Computed values

1. monoclinic La₂Pt₆P [C2/m, monoclinic]: r2SCAN meta-GGA ε″ (interband, 0.5 eV) 57, ε″ (interband, 0.75 eV) 45, ε″ (interband, 1 eV) 40, ε″ (interband, 1.25 eV) 33, ε″ (interband, 1.5 eV) 27, ε″ (interband, 2 eV) 20
2. monoclinic La₄RhIrSe₂ [P2/m, monoclinic]: r²SCAN+rVV10 C11 119 GPa, C12 48.1 GPa, C13 55.1 GPa, C22 118 GPa, C23 55.1 GPa, C33 121 GPa
3. La3InAl [Cmcm]: r2SCAN meta-GGA formation enthalpy -0.39 eV atom⁻¹
4. monoclinic Rb₆Pd₂O₅ [Cm, monoclinic]: r²SCAN + spin-orbit coupling energy separation of the spin-split valence bands 13 meV, α (VB spin splitting) 0.07 eV Å, spin-orbit-induced spin splitting in the conduction band 79 meV
5. SrCuAl3 [I4mm]: r2SCAN meta-GGA ε″ (interband, 3 eV) 17, ε″ (interband, 5 eV) 4.6
6. hexagonal Ni₂Ta₉Se₆ [P-62m, hexagonal]: r2SCAN meta-GGA intraband plasma frequency 1.37 eV, rms electron group velocity at E_F 2.04 ×10⁵ m/s, ρ_0 × λ 62.7 ×10⁻¹⁶ Ω m², lowest Drude plasma frequency 0.60 eV, largest intraband plasma frequency 2.21 eV, ρλ product along the best axis 26.1 ×10⁻¹⁶ Ω m²
7. LiMn2P3O10 [P21/m]: r²SCAN+U energy separation to the next valence band of the same spin 0.04 eV
8. orthorhombic SrCaGa [Pnma, orthorhombic]: r2SCAN meta-GGA Ca–Ga nearest-neighbor distance 3.17 angstrom, Sr–Ga nearest-neighbor distance 3.28 angstrom
9. rhombohedral Cs₂LiNp₃O₁₂ [R-3m, rhombohedral]: r2SCAN meta-GGA hole effective mass in the ab plane 4.1 m₀, hole effective mass along the c axis 3.3 m₀
10. orthorhombic BaAu₃P [Cmcm, orthorhombic]: r2SCAN meta-GGA ε″ (interband, 0.5 eV) 40, ε″ (interband, 0.75 eV) 36, ε″ (interband, 1 eV) 32, ε″ (interband, 1.25 eV) 22, ε″ (interband, 1.5 eV) 17, ε″ (interband, 2 eV) 16
11. Rb2YAcSe4 [P2/m]: HSE06 hybrid DFT calculated energy gap 2.95 eV
12. tetragonal Pd₄Pt₁₅Ag [P4/mmm, tetragonal]: r2SCAN meta-GGA DOS at E_F 1.60 per eV per atom